Computed values

Within r2SCAN+rVV10, initially bare rutile SnO2(110), after replacing 0.8 O per nm² by S (1.29 nm² slab cell) (remark: sensitive to the slab's thickness) is found to have a valence band maximum of the slab's upper half relative to vacuum of -7.22 eV and an E_CBM − E_vac for the slab's top half of -6.41 eV.
Within r2SCAN+rVV10, Cl-terminated Ge(111) (one Cl per top Ge atom) with 4.8 Cl per nm² additionally adsorbed (1.25 nm² slab cell) (remark: a rebuilt layer, which a real surface needn't reach; this method missed its lab check on level shifts) is found to have a valence band maximum of the slab's upper half relative to vacuum of -6.39 eV and an E_CBM − E_vac for the slab's top half of -5.60 eV.